DFT results

compound; space group; method; n(Tl 6s) per atom summed over filled states; occupied Tl 6s band center relative to the valence band maximum [eV]; n(Tl 6p) per atom summed over filled states; n(Ga 4s) per atom summed over filled states; occupied Ga 4s band center relative to the valence band maximum [eV]; n(Ga 4p) per atom summed over filled states
Tl2GaBr3; Immm; r²SCAN+rVV10; 1.9; -4.22; 0.8; 1.9; -3.36; 0.9